{"compound": "an O vacancy near the interface of SiO2 on 4H-SiC(1-100)", "system": "4.4 Å into the amorphous SiO2 from interface 1, at a site bonded to 2 Si", "method": "HISS", "remark": "one site in one model; the same calculation in HSE06 missed its lab check", "effective correlation energy U_eff at charge state +1 [eV]": -1.12}